First-principles data

Compound, Symmetry, Theory, Remark, Average electron speed at the Fermi level [10⁵ m/s]
HfPtCu2, "P4/mmm, tetragonal", r²SCAN, doubtful, 3.302